PBEsol + Boltzmann transport with a constant mean free path predicts that NbNiTe₅ [Cmcm] (crystal structure from r²SCAN, cell edges a, b, c in order of increasing length) (remark: the same calculation in r2SCAN missed its lab check; without dispersion, so weakly bound layers or chains may lie too far apart; a component's sign depends on the scattering that is assumed; so anisotropic that a polycrystal's value can lie far from the mean) has a weak-field ordinary Hall coefficient at 295 K with the magnetic field along the a axis of -34.4 ×10⁻¹⁰ m³/C, an ordinary low-field Hall coefficient RH for B ∥ b at 295 K (negative for electrons) of 3.64 ×10⁻¹⁰ m³/C, an ordinary Hall resistivity per unit field ρH/B at 295 K for weak B along c (negative for electron-like conduction) of 6.75 ×10⁻¹⁰ m³/C and a directional mean of the ordinary Hall coefficient for ωcτ ≪ 1 at 295 K (RH < 0 for electrons) of -7.99 ×10⁻¹⁰ m³/C.
r2SCAN with spin–orbit coupling + Boltzmann transport with a constant relaxation time gives NbBe3 [R-3m] (r2SCAN structure) (remark: the same calculation in r2SCAN missed its lab check on Hall coefficients for a constant mean free path) a weak-field ordinary Hall coefficient at 295 K with the magnetic field along the a axis of 0.331 ×10⁻¹⁰ m³/C, an ordinary Hall resistivity per unit field ρH/B at 295 K for weak B along c (negative for electron-like conduction) of -4.77 ×10⁻¹⁰ m³/C and a directional mean of the ordinary Hall coefficient for ωcτ ≪ 1 at 295 K (RH < 0 for electrons) of -1.37 ×10⁻¹⁰ m³/C.
r2SCAN + Boltzmann transport with a constant relaxation time gives Hf₃Nb₂Ga₃ [P6₃/mcm] (r2SCAN-relaxed structure) (remark: this method missed its lab check on Hall coefficients for a constant mean free path; a component's sign depends on the scattering that is assumed) a weak-field ordinary Hall coefficient at 295 K with the magnetic field along the a axis of -3.78 ×10⁻¹⁰ m³/C, an ordinary Hall resistivity per unit field ρH/B at 295 K for weak B along c (negative for electron-like conduction) of 4.54 ×10⁻¹⁰ m³/C and a directional mean of the ordinary Hall coefficient for ωcτ ≪ 1 at 295 K (RH < 0 for electrons) of -1.01 ×10⁻¹⁰ m³/C.
PBEsol + Boltzmann transport with a constant mean free path predicts that Rh₅B₄ [P6₃/mmc] (r2SCAN-relaxed structure) (remark: the same calculation in r2SCAN missed its lab check; a component's sign depends on the scattering that is assumed) has a weak-field ordinary Hall coefficient at 295 K with the magnetic field along the a axis of 3.44 ×10⁻¹⁰ m³/C, an ordinary Hall resistivity per unit field ρH/B at 295 K for weak B along c (negative for electron-like conduction) of 0.703 ×10⁻¹⁰ m³/C and a directional mean of the ordinary Hall coefficient for ωcτ ≪ 1 at 295 K (RH < 0 for electrons) of 2.52 ×10⁻¹⁰ m³/C.
PBEsol + Boltzmann transport with a constant mean free path gives Rh₂Al₉ [P2₁/c] (crystal structure from r²SCAN, cell edges a, b, c in order of increasing length) (remark: the same calculation in r2SCAN missed its lab check) a directional mean of the ordinary Hall coefficient for ωcτ ≪ 1 at 295 K (RH < 0 for electrons) of 4.79 ×10⁻¹⁰ m³/C.
r2SCAN with spin–orbit coupling + Boltzmann transport with a constant mean free path gives bcc Rb (r2SCAN-relaxed structure) (remark: the same calculation in r2SCAN missed its lab check) an ordinary RH at 295 K (low-field limit, negative if electron-like) of -5.92 ×10⁻¹⁰ m³/C.
r2SCAN + Boltzmann transport with a constant mean free path gives RbIn₄ [I4/mmm] (r2SCAN-relaxed structure) (remark: this method missed its lab check; a component's sign depends on the scattering that is assumed; the bands' parts of the mean Hall coefficient nearly cancel, so unequal scattering could change even its sign; so anisotropic that a polycrystal's value can lie far from the mean) a weak-field ordinary Hall coefficient at 295 K with the magnetic field along the a axis of 1.99 ×10⁻¹⁰ m³/C, an ordinary Hall resistivity per unit field ρH/B at 295 K for weak B along c (negative for electron-like conduction) of 3.12 ×10⁻¹⁰ m³/C and a directional mean of the ordinary Hall coefficient for ωcτ ≪ 1 at 295 K (RH < 0 for electrons) of 2.36 ×10⁻¹⁰ m³/C.
r2SCAN + Boltzmann transport with a constant relaxation time predicts that La₃Ta₂N₆ [I4/mmm] (r2SCAN-relaxed structure) (remark: this method missed its lab check on Hall coefficients for a constant mean free path; so anisotropic that a polycrystal's value can lie far from the mean; numerically unsure, as it hardly conducts in one direction) has a weak-field ordinary Hall coefficient at 295 K with the magnetic field along the a axis of -6.89 ×10⁻¹⁰ m³/C, an ordinary Hall resistivity per unit field ρH/B at 295 K for weak B along c (negative for electron-like conduction) of -13.6 ×10⁻¹⁰ m³/C and a directional mean of the ordinary Hall coefficient for ωcτ ≪ 1 at 295 K (RH < 0 for electrons) of -9.12 ×10⁻¹⁰ m³/C.